Calculated properties

Ru₅Rh in #12; r²SCAN; volume 13.5 Å³/atom
TaW₃S₂Se₆ in #6, neutral antisite W on the Se sublattice (site 5 of 6), 24-atom cell, μ_i = μ_i(pure element); OFR2 (remark: doubtful: it includes the strain energy of another functional's geometry); defect formation energy 5.47 eV
Ba₂CuO₃ in #71, Mo on the Cu site, 1 in every 5 substituted; r²SCAN+SOC; density of states within about 0.4 eV of the Fermi level 0.188 states/eV per atom
LaAg8Cu4 in C2/m, Pt substituting for Ag (14-fold site), 1 in 16; r²SCAN; substitution energy -0.77 eV
Ga₃AlP₂As₂ in #35, Te on the P site, 1 in every 8 substituted; r²SCAN; lattice constant a 7.995 Å; lattice constant b 7.918 Å; lattice constant c 5.583 Å; mean distance from the doped site to its 4 nearest neighbours 2.692 Å; change in volume per atom 2.654 %
BaSn2Ge2 in I4/mmm, neutral Ba vacancy, 25-atom cell; r²SCAN+SOC; density of states within about 0.4 eV of the Fermi level 0.394 states/eV per atom
CuNb2O6, (100) film, about 11 Å thick (on the ordered crystal's own axes), with S for the outermost O; HSE (remark: doubtful); ionization energy 6.99 eV
RbK₂OsO₄ in #119, (100) surface plane, 15.8 Å thick film; r²SCAN+rVV10; largest spin moment on one atom 0.464 μB